DFT results

* Sc2Ni2Si3 (Cmcm): DFT-r2SCAN field gradient Vzz (Ni) -2.44 ×10²¹ V/m², field gradient's asymmetry (Ni) 0.72, quadrupole coupling size (Ni) 9.55 MHz, highest NQR line (Ni) 5.17 MHz
* BaAg2GaTe4 (I-42m): r2SCAN+rVV10 field gradient Vzz (Ag) 8.30 ×10²¹ V/m², field gradient's asymmetry (Ag) 0.00, field gradient Vzz (Ba) -1.27 ×10²¹ V/m², field gradient's asymmetry (Ba) 0.00, quadrupole coupling size (Ba) 7.26 MHz, highest NQR line (Ba) 3.63 MHz
* Y3Mn2Ga9 (Immm): DFT-r2SCAN field gradient Vzz (Mn) 2.04 ×10²¹ V/m², field gradient's asymmetry (Mn) 0.90, quadrupole coupling size (Mn) 16.3 MHz, highest NQR line (Mn) 4.38 MHz
* LiCo(CO3)2·4H2O (Cc): r2SCAN+U+rVV10 field gradient Vzz (Li) 0.044 ×10²¹ V/m², field gradient's asymmetry (Li) 0.81, quadrupole coupling size (Li) 0.042 MHz, highest NQR line (Li) 0.023 MHz, field gradient Vzz (Co) 1.20 ×10²¹ V/m², field gradient's asymmetry (Co) 0.65
* WNiB2 (tungsten nickel boride) (Pnma, #62): DFT-r2SCAN field gradient Vzz (W) 7.08 ×10²¹ V/m², field gradient's asymmetry (W) 0.18, field gradient Vzz (Ni) 2.68 ×10²¹ V/m², field gradient's asymmetry (Ni) 0.30, quadrupole coupling size (Ni) 10.5 MHz, highest NQR line (Ni) 5.33 MHz
* Y2Co(SO4)2(TeO3)2 (P-1, #2): r2SCAN+U field gradient Vzz (Y) -5.83 ×10²¹ V/m², field gradient's asymmetry (Y) 0.47, field gradient Vzz (Co) 10.5 ×10²¹ V/m², field gradient's asymmetry (Co) 0.44, quadrupole coupling size (Co) 107 MHz, highest NQR line (Co) 22.4 MHz
* CuMnO3F (C2/m): r2SCAN+U field gradient Vzz (Cu) -22.6 ×10²¹ V/m², field gradient's asymmetry (Cu) 0.14, quadrupole coupling size (Cu) 120 MHz, highest NQR line (Cu) 60.2 MHz, field gradient Vzz (Mn) 1.91 ×10²¹ V/m², field gradient's asymmetry (Mn) 0.44
* SrPd2In (Pmma): DFT-r2SCAN field gradient Vzz (Sr) -2.25 ×10²¹ V/m², field gradient's asymmetry (Sr) 0.65, quadrupole coupling size (Sr) 16.6 MHz, highest NQR line (Sr) 2.66 MHz, field gradient Vzz (In) 12.7 ×10²¹ V/m², field gradient's asymmetry (In) 0.18
* SrRh4As12 (strontium rhodium arsenide) (Im-3, #204): DFT-r2SCAN field gradient Vzz (Sr) 0.00 ×10²¹ V/m², field gradient Vzz (Rh) -1.17 ×10²¹ V/m², field gradient's asymmetry (Rh) 0.00, field gradient Vzz (As) -11.6 ×10²¹ V/m², field gradient's asymmetry (As) 0.42, quadrupole coupling size (As) 87.3 MHz
* PdPt2B2 (palladium platinum boride) (Cc, #9): DFT-r2SCAN field gradient Vzz (Pd) -8.44 ×10²¹ V/m², field gradient's asymmetry (Pd) 0.03, quadrupole coupling size (Pd) 135 MHz, highest NQR line (Pd) 40.4 MHz
* RbHP2O6 (C2/c, #15): DFT-r2SCAN field gradient Vzz (Rb) -5.05 ×10²¹ V/m², field gradient's asymmetry (Rb) 0.23, quadrupole coupling size (Rb) 16.3 MHz, highest NQR line (Rb) 8.23 MHz, field gradient Vzz (H) 0.58 ×10²¹ V/m², field gradient's asymmetry (H) 0.40
* Ti2TaSb (titanium tantalum antimonide) (Ama2, #40): DFT-r2SCAN field gradient Vzz (Ta) -3.63 ×10²¹ V/m², field gradient's asymmetry (Ta) 0.45, quadrupole coupling size (Ta) 278 MHz, highest NQR line (Ta) 58.4 MHz, field gradient Vzz (Sb) 0.58 ×10²¹ V/m², field gradient's asymmetry (Sb) 0.01
* intermetallic SrYPt10 (Pmmm, #47): DFT-r2SCAN field gradient Vzz (Sr) 6.97 ×10²¹ V/m², field gradient's asymmetry (Sr) 0.00, quadrupole coupling size (Sr) 51.4 MHz, highest NQR line (Sr) 8.57 MHz, field gradient Vzz (Y) 10.2 ×10²¹ V/m², field gradient's asymmetry (Y) 0.09
* Ag3Sb3O6(PO4)2 (P21/c): DFT-r2SCAN field gradient Vzz (P) -3.01 ×10²¹ V/m², field gradient's asymmetry (P) 0.45
* MgGaAlTe4 (magnesium gallium aluminum telluride) (I-4, #82): r2SCAN+rVV10 field gradient Vzz (Te) -28.6 ×10²¹ V/m², field gradient's asymmetry (Te) 0.88
* ZnAl2Se4 (zinc aluminum selenide) (I-42m, #121): DFT-r2SCAN field gradient Vzz (Zn) -1.19 ×10²¹ V/m², field gradient's asymmetry (Zn) 0.00, quadrupole coupling size (Zn) 3.51 MHz, highest NQR line (Zn) 1.05 MHz, field gradient Vzz (Al) 0.21 ×10²¹ V/m², field gradient's asymmetry (Al) 0.00
* NiFeS4 (nickel iron sulfide) (P2_1/c, #14): DFT-r2SCAN field gradient Vzz (Ni) 2.09 ×10²¹ V/m², field gradient's asymmetry (Ni) 0.65, quadrupole coupling size (Ni) 8.18 MHz, highest NQR line (Ni) 4.37 MHz, field gradient Vzz (Fe) -2.58 ×10²¹ V/m², field gradient's asymmetry (Fe) 0.28
* FeIn2AlO6 (R3): r2SCAN+U field gradient Vzz (Fe) 1.66 ×10²¹ V/m², field gradient's asymmetry (Fe) 0.01, field gradient Vzz (Al) 0.37 ×10²¹ V/m², field gradient's asymmetry (Al) 0.01, quadrupole coupling size (Al) 1.32 MHz, highest NQR line (Al) 0.397 MHz
* SmAgSi (samarium silver silicide) (P-62m, #189): DFT-r2SCAN field gradient Vzz (Ag) -1.54 ×10²¹ V/m², field gradient's asymmetry (Ag) 0.24
* Na3Sr2PaTe6 (sodium strontium protactinium telluride) (C2/m, #12): r2SCAN+rVV10 field gradient Vzz (Sr) 1.02 ×10²¹ V/m², field gradient's asymmetry (Sr) 0.17, quadrupole coupling size (Sr) 7.51 MHz, highest NQR line (Sr) 1.25 MHz, field gradient Vzz (Pa) -3.72 ×10²¹ V/m², field gradient's asymmetry (Pa) 0.56
* Pd8Bi4S (palladium bismuth sulfide) (Pmm2, #25): DFT-r2SCAN field gradient Vzz (S) -4.23 ×10²¹ V/m², field gradient's asymmetry (S) 0.25, quadrupole coupling size (S) 7.10 MHz, highest NQR line (S) 3.59 MHz
* Mn2CoSi (manganese cobalt silicide) (Pmmm, #47): DFT-r2SCAN field gradient Vzz (Co) 4.84 ×10²¹ V/m², field gradient's asymmetry (Co) 0.26, quadrupole coupling size (Co) 49.1 MHz, highest NQR line (Co) 10.5 MHz, field gradient Vzz (Si) -1.61 ×10²¹ V/m², field gradient's asymmetry (Si) 0.28
* Cs2NbSBr5 (I4mm): r2SCAN+rVV10 field gradient Vzz (Cs) -3.07 ×10²¹ V/m², field gradient's asymmetry (Cs) 0.38, quadrupole coupling size (Cs) 0.255 MHz, highest NQR line (Cs) 0.054 MHz, field gradient Vzz (Nb) -10.3 ×10²¹ V/m², field gradient's asymmetry (Nb) 0.00
* intermetallic BaCaCu2Zn2 (P-3m1, #164): DFT-r2SCAN field gradient Vzz (Zn) 5.37 ×10²¹ V/m², field gradient's asymmetry (Zn) 0.00, quadrupole coupling size (Zn) 15.8 MHz, highest NQR line (Zn) 4.75 MHz